First-principles data

antimony impurity in a cavity of the amorphous Ti0.50Si0.50 overlayer at its contact with the silicon substrate (site 1, neighbouring 4 Ti and 5 Si, sample 23)
functional: HSE06 (unrelaxed, spin orbit: False)
segregation energy from the bulk: 0.04 eV
shift of the electron barrier: -0.145 eV